First-principles data

DD-r2SCAN + one-dimensional multiphonon theory with HSE06 coupling predicts that a defect pair of an O vacancy and an O vacancy in beta-gallia (on the O site with 3 Ga neighbours at a mean 1.91 Å and the O site with 3 Ga neighbours at a mean 1.87 Å, net spin 1 μB at charge +3 and 0 μB at charge +2, in a metastable form at charge +3) (remark: one charge is never the lowest (negative U); the pair isn't bound at some charges; the host also self-traps holes; the repulsion is overstated; such values missed their lab check badly, and real capture can be far faster) has a direct multiphonon capture cross-section at 300 K (hole capture at charge +2) of 3.5e-24 cm². HSE06 + one-dimensional multiphonon theory gives a Ta-for-Si substitution in 4H-carborundum (on the quasi-cubic site of Si, net spin 0 μB at charge +1 and 1 μB at charge 0) (remark: from an extrapolated curve; other routes probably dominate; depends on where the coupling is taken; such values missed their lab check badly, and real capture can be far faster) a direct multiphonon capture cross-section at 300 K (electron capture at charge +1) of 4.1e-17 cm², a direct multiphonon capture cross-section at 150 K (electron capture at charge +1) of 6e-17 cm², a direct multiphonon capture cross-section at 450 K (electron capture at charge +1) of 3.6e-17 cm², a direct multiphonon capture coefficient at 300 K (electron capture at charge +1) of 8e-10 cm³/s and an activation energy of the capture cross-section near 300 K (electron capture at charge +1) of -0.01 eV. DD-r2SCAN + one-dimensional multiphonon theory with HSE06 coupling predicts that a defect pair of interstitial H and a F-for-O substitution in m-hafnium dioxide (on the O site with 4 Hf neighbours at a mean 2.20 Å, net spin 1 μB at charge -1 and 0 μB at charge -2, in a metastable form at charge -1) (remark: it has rearranged away from the named sites; one charge is never the lowest (negative U); such values missed their lab check badly, and real capture can be far faster) has a direct multiphonon capture cross-section at 300 K (electron capture at charge -1) of 8.3e-16 cm². r2SCAN + one-dimensional multiphonon theory with HSE06 coupling gives a Rh-for-Al substitution in corundum (aluminium oxide) (net spin 1 μB at charge -3 and 0 μB at charge -4) (remark: one charge is never the lowest (negative U); an unsure charge correction; the repulsion is overstated; depends on where the coupling is taken; such values missed their lab check badly, and real capture can be far faster) a direct multiphonon capture cross-section at 300 K (electron capture at charge -3) of 4e-23 cm².